Compound  Space group  Functional  Result
Li<sub>2</sub>NiB<sub>2</sub>  P4/mbm, tetragonal  DFT-PBEsol  net magnetic moment μ 0.00 Bohr magnetons per atom
SrY2ZnO5  Pna21  DFT (r2SCAN)  average volume per atom 13.4 Å³ per atom